DFT (r2SCAN) run on tetragonal Zr2TaNi (P4/mmm) finished: unscreened Drude plasma frequency ħω_p = 3.85 eV, smallest eigenvalue of the unscreened plasma frequency tensor = 3.47 eV, lowest plasmon energy = 18.05 eV, quasi-static Q_LSPR (−ε_1/ε_2) at 633 nm = 0.45, solar absorptance of an opaque sample = 34 %, luminous transmittance T_lum for a 10 nm thin film = 20 %
r2SCAN+rVV10 run on La5As4Br (I4/m) finished: unscreened Drude plasma frequency ħω_p = 3.58 eV, smallest eigenvalue of the unscreened plasma frequency tensor = 3.51 eV, lowest plasmon energy = 1.26 eV, width of the transparency window above the plasmon = 0.44 eV, solar absorptance of an opaque sample = 62 %, luminous transmittance T_lum for a 10 nm thin film = 50 %
r2SCAN+rVV10 run on cubic AuBi2 (Fm-3m) finished: unscreened Drude plasma frequency ħω_p = 6.79 eV, lowest plasmon energy = 11.65 eV, quasi-static Q_LSPR (−ε_1/ε_2) at 633 nm = 0.07, solar absorptance of an opaque sample = 32 %, luminous transmittance T_lum for a 10 nm thin film = 12 %, mean ε2 over 800–2500 nm (interband only, no Drude term) = 20
DFT (r2SCAN) run on rhombohedral SrCu2Ga (R-3m) finished: unscreened Drude plasma frequency ħω_p = 5.87 eV, smallest eigenvalue of the unscreened plasma frequency tensor = 2.47 eV, lowest plasmon energy = 3.21 eV, width of the transparency window above the plasmon = 0.00 eV, quasi-static Q_LSPR (−ε_1/ε_2) at 633 nm = 1.5, solar absorptance of an opaque sample = 33 %
DFT (r2SCAN) run on tetragonal TiMo2B2 (P4/mbm) finished: unscreened Drude plasma frequency ħω_p = 2.99 eV, smallest eigenvalue of the unscreened plasma frequency tensor = 2.82 eV, lowest plasmon energy = 23.31 eV, solar absorptance of an opaque sample = 42 %, luminous transmittance T_lum for a 10 nm thin film = 17 %, energy width ΔE of the hyperbolic window = 0.00 eV
DFT (r2SCAN) run on orthorhombic Yb2PdGe6 (Amm2) finished: unscreened Drude plasma frequency ħω_p = 3.76 eV, smallest eigenvalue of the unscreened plasma frequency tensor = 1.96 eV, lowest plasmon energy = 15.41 eV, quasi-static Q_LSPR (−ε_1/ε_2) at 633 nm = 0.32, solar absorptance of an opaque sample = 36 %, luminous transmittance T_lum for a 10 nm thin film = 28 %
DFT (r2SCAN) run on La2Pt3Al4Si (P-4m2) finished: unscreened Drude plasma frequency ħω_p = 3.96 eV, smallest eigenvalue of the unscreened plasma frequency tensor = 2.00 eV, lowest plasmon energy = 14.70 eV, quasi-static Q_LSPR (−ε_1/ε_2) at 633 nm = 0.16, solar absorptance of an opaque sample = 39 %, luminous transmittance T_lum for a 10 nm thin film = 30 %
DFT (r2SCAN) run on hexagonal V4InGeN2 (P-6m2) finished: unscreened Drude plasma frequency ħω_p = 2.79 eV, smallest eigenvalue of the unscreened plasma frequency tensor = 1.74 eV, lowest plasmon energy = 15.43 eV, solar absorptance of an opaque sample = 44 %, luminous transmittance T_lum for a 10 nm thin film = 27 %, energy width ΔE of the hyperbolic window = 0.00 eV
DFT (r2SCAN) run on Sc4Au5Al (P4/mmm) finished: unscreened Drude plasma frequency ħω_p = 5.01 eV, smallest eigenvalue of the unscreened plasma frequency tensor = 4.28 eV, lowest plasmon energy = 12.14 eV, quasi-static Q_LSPR (−ε_1/ε_2) at 633 nm = 0.64, solar absorptance of an opaque sample = 38 %, luminous transmittance T_lum for a 10 nm thin film = 43 %
DFT (r2SCAN) run on monoclinic Pd8Ga2Se (C2/m) finished: unscreened Drude plasma frequency ħω_p = 3.71 eV, smallest eigenvalue of the unscreened plasma frequency tensor = 3.03 eV, quasi-static Q_LSPR (−ε_1/ε_2) at 633 nm = 0.07, solar absorptance of an opaque sample = 42 %, luminous transmittance T_lum for a 10 nm thin film = 26 %, energy width ΔE of the hyperbolic window = 0.00 eV
DFT (r2SCAN) run on tetragonal DyRh2Si2 (I4/mmm) finished: unscreened Drude plasma frequency ħω_p = 4.38 eV, smallest eigenvalue of the unscreened plasma frequency tensor = 3.77 eV, lowest plasmon energy = 16.99 eV, quasi-static Q_LSPR (−ε_1/ε_2) at 633 nm = 0.15, solar absorptance of an opaque sample = 42 %, luminous transmittance T_lum for a 10 nm thin film = 29 %
DFT (r2SCAN) run on monoclinic SrAg3Ge2 (C2/m) finished: unscreened Drude plasma frequency ħω_p = 3.98 eV, smallest eigenvalue of the unscreened plasma frequency tensor = 3.12 eV, lowest plasmon energy = 12.08 eV, quasi-static Q_LSPR (−ε_1/ε_2) at 633 nm = 0.15, solar absorptance of an opaque sample = 43 %, luminous transmittance T_lum for a 10 nm thin film = 39 %
DFT (r2SCAN) run on Hf4NiN2 (Cmcm) finished: unscreened Drude plasma frequency ħω_p = 3.39 eV, smallest eigenvalue of the unscreened plasma frequency tensor = 2.29 eV, lowest plasmon energy = 18.70 eV, solar absorptance of an opaque sample = 49 %, luminous transmittance T_lum for a 10 nm thin film = 34 %, energy width ΔE of the hyperbolic window = 0.00 eV
DFT (r2SCAN) run on LaIrPtP2 (P4/nmm) finished: unscreened Drude plasma frequency ħω_p = 4.32 eV, smallest eigenvalue of the unscreened plasma frequency tensor = 2.96 eV, lowest plasmon energy = 17.73 eV, solar absorptance of an opaque sample = 50 %, luminous transmittance T_lum for a 10 nm thin film = 38 %, energy width ΔE of the hyperbolic window = 0.00 eV
r2SCAN+rVV10 run on rhombohedral MgHf4Te8 (R-3m) finished: unscreened Drude plasma frequency ħω_p = 2.86 eV, smallest eigenvalue of the unscreened plasma frequency tensor = 1.61 eV, lowest plasmon energy = 0.87 eV, width of the transparency window above the plasmon = 0.00 eV, solar absorptance of an opaque sample = 63 %, luminous transmittance T_lum for a 10 nm thin film = 58 %
DFT (r2SCAN) run on rhombohedral LuMo6Se8 (R-3) finished: unscreened Drude plasma frequency ħω_p = 1.28 eV, smallest eigenvalue of the unscreened plasma frequency tensor = 0.84 eV, lowest plasmon energy = 21.43 eV, solar absorptance of an opaque sample = 60 %, luminous transmittance T_lum for a 10 nm thin film = 26 %, energy width ΔE of the hyperbolic window = 0.00 eV
DFT (r2SCAN) run on tetragonal FeCuAl2 (P4/mmm) finished: unscreened Drude plasma frequency ħω_p = 4.98 eV, smallest eigenvalue of the unscreened plasma frequency tensor = 2.87 eV, lowest plasmon energy = 18.66 eV, quasi-static Q_LSPR (−ε_1/ε_2) at 633 nm = 0.11, solar absorptance of an opaque sample = 45 %, luminous transmittance T_lum for a 10 nm thin film = 32 %
DFT (r2SCAN) run on orthorhombic Nb2BN (Cmcm) finished: unscreened Drude plasma frequency ħω_p = 4.80 eV, smallest eigenvalue of the unscreened plasma frequency tensor = 3.12 eV, lowest plasmon energy = 23.61 eV, solar absorptance of an opaque sample = 44 %, luminous transmittance T_lum for a 10 nm thin film = 25 %, energy width ΔE of the hyperbolic window = 0.00 eV
DFT (r2SCAN) run on orthorhombic Mg3Ni2Ge3 (Cmcm) finished: unscreened Drude plasma frequency ħω_p = 4.65 eV, smallest eigenvalue of the unscreened plasma frequency tensor = 4.03 eV, lowest plasmon energy = 15.92 eV, quasi-static Q_LSPR (−ε_1/ε_2) at 633 nm = 0.17, solar absorptance of an opaque sample = 40 %, luminous transmittance T_lum for a 10 nm thin film = 29 %
DFT (r2SCAN) run on hexagonal Hf3Zr3NiBi2 (P-62m) finished: unscreened Drude plasma frequency ħω_p = 3.09 eV, smallest eigenvalue of the unscreened plasma frequency tensor = 1.36 eV, lowest plasmon energy = 17.48 eV, solar absorptance of an opaque sample = 47 %, luminous transmittance T_lum for a 10 nm thin film = 25 %, energy width ΔE of the hyperbolic window = 0.21 eV
DFT (r2SCAN) run on RaNbO3 (Pm-3m) finished: unscreened Drude plasma frequency ħω_p = 4.55 eV, lowest plasmon energy = 2.09 eV, width of the transparency window above the plasmon = 2.51 eV, quasi-static Q_LSPR (−ε_1/ε_2) at 633 nm = 2.6, solar absorptance of an opaque sample = 40 %, luminous transmittance T_lum for a 10 nm thin film = 98 %
DFT (r2SCAN) run on hexagonal Zr4SnC2Bi (P-6m2) finished: unscreened Drude plasma frequency ħω_p = 5.09 eV, smallest eigenvalue of the unscreened plasma frequency tensor = 2.47 eV, lowest plasmon energy = 16.92 eV, solar absorptance of an opaque sample = 42 %, luminous transmittance T_lum for a 10 nm thin film = 28 %, energy width ΔE of the hyperbolic window = 0.00 eV
DFT (r2SCAN) run on rhombohedral CaAu8Sn3 (R3m) finished: unscreened Drude plasma frequency ħω_p = 3.14 eV, smallest eigenvalue of the unscreened plasma frequency tensor = 3.01 eV, lowest plasmon energy = 11.63 eV, quasi-static Q_LSPR (−ε_1/ε_2) at 633 nm = 0.37, solar absorptance of an opaque sample = 34 %, luminous transmittance T_lum for a 10 nm thin film = 22 %
DFT (r2SCAN) run on tetragonal Pd12Al3Sb (P4/mmm) finished: unscreened Drude plasma frequency ħω_p = 3.58 eV, smallest eigenvalue of the unscreened plasma frequency tensor = 3.13 eV, quasi-static Q_LSPR (−ε_1/ε_2) at 633 nm = 0.14, solar absorptance of an opaque sample = 37 %, luminous transmittance T_lum for a 10 nm thin film = 16 %, energy width ΔE of the hyperbolic window = 0.00 eV
DFT (r2SCAN) run on cubic Nb3Al3C (Fd-3m) finished: unscreened Drude plasma frequency ħω_p = 2.68 eV, lowest plasmon energy = 19.00 eV, solar absorptance of an opaque sample = 44 %, luminous transmittance T_lum for a 10 nm thin film = 21 %, mean ε2 over 800–2500 nm (interband only, no Drude term) = 38
DFT (r2SCAN) run on Hf2Pt3Au3 (R32) finished: unscreened Drude plasma frequency ħω_p = 3.63 eV, smallest eigenvalue of the unscreened plasma frequency tensor = 3.08 eV, lowest plasmon energy = 11.82 eV, solar absorptance of an opaque sample = 48 %, luminous transmittance T_lum for a 10 nm thin film = 21 %, energy width ΔE of the hyperbolic window = 0.00 eV
DFT (r2SCAN) run on orthorhombic Cu8As2P (Immm) finished: unscreened Drude plasma frequency ħω_p = 4.75 eV, smallest eigenvalue of the unscreened plasma frequency tensor = 4.42 eV, lowest plasmon energy = 17.20 eV, quasi-static Q_LSPR (−ε_1/ε_2) at 633 nm = 0.35, solar absorptance of an opaque sample = 41 %, luminous transmittance T_lum for a 10 nm thin film = 31 %
DFT (r2SCAN) run on PdAg (I41/amd) finished: unscreened Drude plasma frequency ħω_p = 4.83 eV, smallest eigenvalue of the unscreened plasma frequency tensor = 4.64 eV, quasi-static Q_LSPR (−ε_1/ε_2) at 633 nm = 0.36, solar absorptance of an opaque sample = 39 %, luminous transmittance T_lum for a 10 nm thin film = 26 %, energy width ΔE of the hyperbolic window = 0.00 eV
DFT (r2SCAN) run on tetragonal Ti2RuZn (P4/mmm) finished: unscreened Drude plasma frequency ħω_p = 3.01 eV, smallest eigenvalue of the unscreened plasma frequency tensor = 2.88 eV, lowest plasmon energy = 14.79 eV, solar absorptance of an opaque sample = 44 %, luminous transmittance T_lum for a 10 nm thin film = 19 %, energy width ΔE of the hyperbolic window = 0.00 eV
DFT (r2SCAN) run on orthorhombic BaCu2Ga2Al (Cmcm) finished: unscreened Drude plasma frequency ħω_p = 3.13 eV, smallest eigenvalue of the unscreened plasma frequency tensor = 2.25 eV, lowest plasmon energy = 11.99 eV, quasi-static Q_LSPR (−ε_1/ε_2) at 633 nm = 0.00, solar absorptance of an opaque sample = 41 %, luminous transmittance T_lum for a 10 nm thin film = 17 %
DFT (r2SCAN) run on WPt2 (Immm) finished: unscreened Drude plasma frequency ħω_p = 6.08 eV, smallest eigenvalue of the unscreened plasma frequency tensor = 3.95 eV, solar absorptance of an opaque sample = 39 %, luminous transmittance T_lum for a 10 nm thin film = 15 %, energy width ΔE of the hyperbolic window = 0.18 eV, mean ε2 over 800–2500 nm (interband only, no Drude term) = 28
DFT (r2SCAN) run on Mg4PdPtSi2 (P-6m2) finished: unscreened Drude plasma frequency ħω_p = 4.75 eV, smallest eigenvalue of the unscreened plasma frequency tensor = 2.32 eV, lowest plasmon energy = 15.31 eV, solar absorptance of an opaque sample = 49 %, luminous transmittance T_lum for a 10 nm thin film = 26 %, energy width ΔE of the hyperbolic window = 0.29 eV